According to PBEsol, a (010)-oriented film of Ag₃O₄ (~9 Å thick) has an E_vac − EF of 6.14 eV.
At the HSE12s level, the LaRu₂Ge₂ (100) surface (space group I4/mmm) (6.4 Å thick) shows an E_vac − EF of 4.10 eV.
At the HSE06 level, the LiMoOsAl (110) surface (space group F4̄3m) (6.4 Å thick) shows an E_vac − EF of 4.08 eV.
At the PBEsol level, the CaPtGe (001) surface (space group P2₁/c) (3.5 Å thick) shows an E_vac − EF of 3.54 eV.